Calculated properties

formula & symmetry & method & result \\
\hline
GaRbH$_4$ & I4$_1$/amd & r2SCAN meta-GGA & scattering efficiency of the strongest Raman line between 1800 and 2800 cm⁻¹ 427.6 10⁻⁹ per cm and steradian \\
RbGeI3 & R3c & r²SCAN+rVV10 & computed band gap 1.01 eV \\
Al$_2$CaSiP & P3m1 & r2SCAN meta-GGA & volume 20.3 Å³/atom \\
KTl & Cmce & r2SCAN meta-GGA & magnetic moment 0.00 μB/atom \\
SrInSn2 & I4/mcm & r²SCAN+rVV10, from the optical spectrum & plasma energy of the free electrons 4.44 eV \\
CuP4S3Br & P-1 & r²SCAN+rVV10 & density 2.87 g/cm³; energy above competing phases -1 meV/atom; cohesive energy 3.48 eV/atom \\
Tl2CaO4 & Cmcm & HSE06 hybrid DFT & computed band gap 1.03 eV \\
Sn$_2$CdMgP$_4$ & I-4 & G0W0@r²SCAN (with r²SCAN's spin-orbit coupling added) & computed least direct gap by G0W0 with spin-orbit coupling 1.78 eV; computed excess of the least direct gap over the band gap by G0W0 with spin-orbit coupling 0.00 eV \\